Simulation summary

## WMoCo in Fddd, orthorhombic
r2SCAN meta-GGA results
field gradient Vzz (W): 16.9 ×10²¹ V/m²
field gradient's asymmetry (W): 0.84
field gradient Vzz (Mo): -3.93 ×10²¹ V/m²
field gradient's asymmetry (Mo): 0.64
quadrupole coupling size (Mo): 2.09 MHz
highest NQR line (Mo): 0.587 MHz

## HfPd3Ga2 in P-3m1, trigonal
r2SCAN meta-GGA results
field gradient Vzz (Hf): -6.59 ×10²¹ V/m²
field gradient's asymmetry (Hf): 0.00
quadrupole coupling size (Hf): 537 MHz
highest NQR line (Hf): 115 MHz

## CaHfNi2 in P4/mmm
r2SCAN meta-GGA results
field gradient Vzz (Ca): -3.52 ×10²¹ V/m²
field gradient's asymmetry (Ca): 0.00
quadrupole coupling size (Ca): 3.48 MHz
highest NQR line (Ca): 0.745 MHz
field gradient Vzz (Hf): 18.2 ×10²¹ V/m²
field gradient's asymmetry (Hf): 0.00

## yttrium monoselenide in P63/mmc, hexagonal
r2SCAN meta-GGA results
field gradient Vzz (Y): -1.66 ×10²¹ V/m²
field gradient's asymmetry (Y): 0.00